Calculated properties

Ge_DB (three Ge neighbors) in the vicinity of the interface between N-containing GeO<sub>2</sub> and Ge(001), Ge side of interface 2, d = 0.9 Å by HSE06 hybrid DFT (remark: one site in one model; one charge is only metastable; this method failed its lab check on Si and SiC) -> vertical trap level E<sub>T</sub> − E<sub>V</sub>(Ge) for charge +1 → 0 -0.01 eV, Franck-Condon shift in the final state of the +1 → 0 charge transition 0.32 eV, mass-weighted displacement ΔQ between charge states +1 and 0 4.4 amu^½ Å
Ge dangling bond back-bonded to three Ge atoms near the HfO<sub>2</sub>/Ge(001) interface, 0.4 Å into the germanium from its upper (001) interface with HfO<sub>2</sub> (interface 1) by HSE06 hybrid DFT (remark: one site in one model; one charge is only metastable; a nearby site is lower; a lower state of another sort isn't counted; this method failed its lab check on Si and SiC; includes rebonding) -> vertical trap level E<sub>T</sub> − E<sub>V</sub>(Ge) for charge +1 → 0 0.07 eV, Franck-Condon shift in the final state of the +1 → 0 charge transition 0.34 eV, mass-weighted displacement ΔQ between charge states +1 and 0 21.3 amu^½ Å